When potassium germyl [R3m] is calculated with DFT-r2SCAN, the ΔEf is -0.2 eV per atom.
When the manganese bromide Mn3Br8 [C2/m] is calculated with r2SCAN+rVV10, the ΔEf is -1.0 eV per atom.
We ran DFT-r2SCAN on the lithium calcium copper silicide LiCaCuSi2 [I-4m2] and found that its ΔEf is -0.4 eV per atom.
When CdI2-type titanium ditelluride is calculated with r2SCAN+rVV10, the ΔEf is -0.8 eV per atom. In the lab, it shows a formation enthalpy of -50.9 kcal/mol.
We ran DFT-r2SCAN on the rubidium strontium tungsten oxide Rb2Sr2W3O12 [R-3m] and found that its ΔEf is -2.6 eV per atom.
When the Li-Pd-Cu compound Li2Pd3Cu2 [P-3m1] is calculated with DFT-r2SCAN, the ΔEf is -0.2 eV per atom.
When Chevrel-phase CuMo3S4 [P-1] is calculated with r2SCAN+rVV10, the ΔEf is -0.7 eV per atom.
When strontium azide [C2/m] is calculated with r2SCAN+rVV10, the ΔEf is -0.2 eV per atom. Experimentally, Sr(N3)2 (Fddd) has a formation enthalpy of 8.8 kJ/mol (298 K).
When the Tc-Sn compound TcSn2 [I4/m] is calculated with DFT-r2SCAN, the ΔEf is 0.0 eV per atom.
When lanthanum nickel manganite [I4/m] is calculated with r2SCAN+U, the ΔEf is -2.8 eV per atom.
When ScZrPS [R3m] is calculated with DFT-r2SCAN, the ΔEf is -1.8 eV per atom.
When Sr2Nb2O7 [P21] is calculated with DFT-r2SCAN, the ΔEf is -3.2 eV per atom.
When the lithium niobium sulfide Li3NbS4 [I-42m] is calculated with DFT-r2SCAN, the ΔEf is -1.3 eV per atom.
When the calcium zinc phosphide CaZn2P2 [P-3m1] is calculated with DFT-HSE06, the ΔEf is -0.8 eV per atom.
When the rhenium carbide Re5C2 [P-3m1] (NM calculation) is calculated with DFT-r2SCAN, the ΔEf is 0.1 eV per atom.
When KTaN2 [Cm] is calculated with DFT-r2SCAN, the ΔEf is -1.0 eV per atom.
When the zirconium tin nitride ZrSnN2 [R3m] is calculated with DFT-r2SCAN, the ΔEf is -0.8 eV per atom.
We ran r2SCAN+rVV10 on the lithium lead iodide Li3PbI5 [Cm] and found that its ΔEf is -1.1 eV per atom.
When Li6NCl3 [Fm-3m] is calculated with r2SCAN+D4, the ΔEf is -1.4 eV per atom.
We ran r2SCAN+rVV10 on the lithium calcium actinium nitride LiCaAcN2 [P3m1] and found that its ΔEf is -1.0 eV per atom.
We ran DFT-PBEsol on the Zr-Nb compound ZrNb6 [I4/mmm] and found that its ΔEf is 0.0 eV per atom.
We ran DFT-r2SCAN on SmH2Cl [R-3m] and found that its ΔEf is -1.2 eV per atom.